Task: estimate the r2SCAN result for the (11-20) surface of rhombohedral Sr5Cr5O14 (space group R-3m).
Answer: surface energy σ 1.19 J m-2

Q: What does r2SCAN give for tetragonal Cu2MgSiTe4 (space group I-42m)?
A: The r2SCAN-calculated ε_inf is 9.25.

Task: estimate the r2SCAN result for Hf2AsTe2 (space group R-3m).
Answer: cell volume per atom 26.8 Å³ per atom

Q: What does r2SCAN give for Li2CuAs (space group P63/mmc)?
A: The net magnetization is 0.00 μB/atom.

Experiment gives Cr2AlC (P63/mmc) a shear modulus of 121 GPa (ceramic) and a Young's modulus of 288 GPa (sample of density 5.1 g/cm3).
Q: What does PBEsol give for MAX-phase Cr2AlC?
A: The G is 146 GPa and the modulus of elasticity in tension is 353 GPa.

Task: estimate the r2SCAN result for orthorhombic LiTaNb2 (space group Cmmm).
Answer: ΔHf 0.17 eV per atom

Q: What does PBEsol give for the (010) surface of Hf3SnC (space group Cmcm)?
A: The surface energy σ is 1.87 J m-2.

Task: estimate the Boltzmann equation in the hybrid HSE06 result for monoclinic InNbO4.
Answer: fractional contribution of the wave-like channel to κph at room temperature (BTE, HSE06 force constants) 4.33 %, highest-to-lowest directional ratio of lattice thermal conductivity κl at room temperature obtained by solving the BTE with HSE06 1.84, HSE06 Boltzmann-transport lattice thermal conductivity κl along the poorest-conducting direction at room temperature 6.38 W/(m·K), mean frequency-normalised phonon linewidth at room temperature from HSE06 Boltzmann transport 1.80 % and orientation-averaged phonon thermal conductivity at room temperature calculated with the HSE06 hybrid functional 9.18 W/(m·K)

Q: What does r2SCAN give for the (110) surface of orthorhombic HgSiN2 (space group Pna2_1)?
A: The surface energy σ is 1.25 J m-2.

Task: estimate the r2SCAN+rVV10, from the Fermi surface result for KSrN4 (space group I41/amd).
Answer: mean plasma frequency 1.79 eV

Task: estimate the r2SCAN result for cubic ThRhCd2 (space group Fm-3m).
Answer: ΔHf -0.08 eV per atom

Q: What does r2SCAN+rVV10 give for the (121) surface of tetragonal AgCuHgGeTe4 (space group I-4)?
A: The surface energy σ is 0.46 J m-2.

Task: estimate the r2SCAN result for rhombohedral TeS2 (space group R-3m).
Answer: r2SCAN-calculated ε_inf 14.12

Task: estimate the r2SCAN+rVV10 result for La3GaO6 (space group Cmc21).
Answer: net magnetization 0.00 μB/atom

Q: What does r2SCAN give for the (010) surface of triclinic Y2CuGe4O12 (space group P-1)?
A: The surface energy σ is 0.82 J m-2.

Task: estimate the HSE06 with spin-orbit coupling where it matters, at 300 K result for InS (space group Pnnm).
Answer: HSE06 hole DOS mass 1.00 mₑ

Q: What does r2SCAN+rVV10 give for monoclinic Mg2ZnS3 (space group Cc)?
A: The frequency of the softest optical mode at the Brillouin-zone center is 76 cm-1 and the maximum phonon frequency ω_max at Γ (with NAC) is 422 cm-1.

Q: What does r2SCAN give for monoclinic Co7Ga3 (space group C2/m)?
A: The cell volume per atom is 11.6 Å³ per atom.

Task: estimate the r2SCAN+rVV10 result for tetragonal TlAlF4 (space group P4/mmm).
Answer: max. AOFM for longitudinal acoustic waves 3.86 10⁻¹⁵ s³/kg, maximum Brillouin figure of merit n⁷p²/(ρv) 79.7 10⁻⁹ m² s/kg, pressure derivative of the average refractive index (dn/dP) 6.01 10⁻³ per GPa and maximum stress-optic constant C 4.26 per TPa

Q: What does r2SCAN give for tetragonal Sc5AsSe4 (space group I4/m)?
A: The density is 5.01 g/cc, the E_hull (compound itself excluded from the hull) is 14 meV per atom, the cohesive energy of the solid is 5.10 eV per atom and the DOS(EF) is 0.59 per eV per atom.

Task: estimate the Boltzmann equation in r2SCAN+U result for tetragonal GdYV2O8 (space group I-4m2).
Answer: wave-like tunneling fraction of the lattice thermal conductivity at room temperature from the Boltzmann transport equation with r2SCAN+U 4.64 % and mean relative phonon linewidth at room temperature (BTE, r2SCAN+U) 2.03 %

Task: estimate the the Boltzmann equation for a metal (r2SCAN, scaled by Ziman's formula, with PBEsol's spin-orbit correction) result for cubic WSi (space group P2_13) (spin-orbit: if heavy).
Answer: r2SCAN Ziman electron-phonon resistivity at 77 K, SOC-corrected where applicable 16.05 uOhm cm

Q: What does r2SCAN give for the (001) surface of Cr2SiO4 (space group Fddd)?
A: The surface energy σ is 1.10 J m-2.

Task: estimate the r2SCAN result for orthorhombic Zr4SiN2 (space group Cmcm).
Answer: phonon-limited resistivity at room temperature along the most conductive direction (r2SCAN, with any spin-orbit correction) 45.02 uOhm cm

Q: What does r2SCAN give for monoclinic Cu2CdSiTe3S (space group Cm)?
A: The bulk modulus K is 59 GPa.

Task: estimate the r2SCAN, with independent particles result for tetragonal MgZr8 (space group I4/mmm).
Answer: Im(ñ) of the film at 193 nm 1.83, film n at 193 nm 0.85 and layer thickness d (OD = 3, λ = 193 nm) 63 nm

Task: estimate the AMSET without the carriers' screening of phonons (r2SCAN's bands fitted to HSE06's, with spin-orbit coupling) result for hexagonal Ba3BiN (space group P6_3/mmc).
Answer: relative contribution of polar optical phonons to hole scattering in the pure crystal at 600 K 99 %, p-type power factor anisotropy at 600 K (AMSET, best-axis peak over worst-axis value at the same doping) 1.9, peak thermoelectric power factor (PF) for holes along the most favorable axis calculated with AMSET at 600 K 6.0 μW/(cm K²), AMSET electrical conductivity at 600 K for a hole concentration of 10¹⁹ cm⁻³ 48 S/cm and hole mobility at p = 10¹⁹ cm⁻³ and 600 K (AMSET) 30 cm²/Vs

Task: estimate the r2SCAN result for tetragonal U2RhC2 (space group I4/mmm).
Answer: bulk modulus K 165 GPa

Task: estimate the r2SCAN result for monoclinic Ce4Ge5Si2 (space group P2/m) (remark: the magnetic order is undecided).
Answer: maximum on-site magnetic moment 0.89 Bohr magnetons, saturation magnetic polarisation Js 0.00 T, magnitude of the spin polarization at the Fermi level 0.00 % and E(lowest non-FM order) − E(FM) -7 meV per magnetic atom

Task: estimate the PBEsol result for hexagonal PrIr3B2 (space group P6/mmm).
Answer: Hubbard-I f-to-conduction-band excitation energy 2.9 eV

Q: What does r2SCAN give for monoclinic TbNiZn11 (space group C2/m)?
A: The cell volume per atom is 14.7 Å³ per atom.

Q: What does PBEsol, on the structure from r2SCAN give for tetragonal GdAgTe2 (space group P-42_1m)?
A: The high-frequency relative permittivity is 12.47.